1. MnPtFe10 in P1: PBEsol (remark: doubtful) density of states within about 0.4 eV of the Fermi level 1.162 states/eV per atom, spin polarisation near the Fermi level 5.17 %, largest spin moment on one atom 1.149 μB, energy of mixing from MnFe5 and PtFe5 in the Cm structure 14.78 meV/atom
2. GaAl6P6Sb in Cm: PBEsol+D3 calculated gap between filled and empty levels 0.000 eV
3. Pb6S2Te3Se in Cm: PBEsol volume 29.8 Å³/atom
4. ZrO2, slab model of the (110) surface, thickness ≈ 7 Å, S substituted for the outermost O: PBEsol work function 4.16 eV
5. ThCuAsO in P4/nmm, (100) surface, 3.9 Å film: HSE06 (remark: doubtful: it includes the strain energy of another functional's geometry) surface energy 1.15 J/m2
6. PtNi2Ag3O6 in C2/m: r2SCAN formation energy -0.73 eV/atom
7. MgCd3STe3 in R3m, neutral point defect V_{Mg}, 32 atoms per supercell, pure elements as reference: PBEsol (remark: doubtful) formation energy 3.32 eV
8. RbMg4Sb3 in R-3m, point defect In_{Mg} (4-fold site), 1-in-16 replacement: LDA calculated gap between filled and empty levels 0.000 eV
9. Ba3SrTa2O9 in P-3m1, point defect Rb_{Ba} (12-fold site), 11.1% Rb doping: rev-vdW-DF2 net spin moment of the cell 0.999 μB, largest spin moment on one atom 0.092 μB
10. double perovskite Ba2ZnWO6, point defect Mo_{W}, 1-in-4 replacement: r2SCAN calculated widest gap near the Fermi level 2.946 eV, calculated gap between filled and empty levels 2.946 eV
11. Ag3GaAl2 in Pmmn: PET-OMAD-S (machine-learned potential) lowest optical phonon at the zone centre (negative if imaginary) 51.84 cm⁻¹
12. (11-20)-oriented BaRh2Zn surface in R-3m, 8.8 Å slab: LDA calculated band gap 0.00 eV